Calculated properties

single F atom inserted into amorphous Ta$_{36}$Si$_{14}$N$_{50}$, in the deepest energy well of each simulation box, averaged over boxes by r2SCAN meta-GGA (remark: a most stable site has a host atom moved to another place, and a lower one may have been missed; a learned potential made the glass) => distance from F to the nearest host atom 2.14 Å, coordination number of F 2.7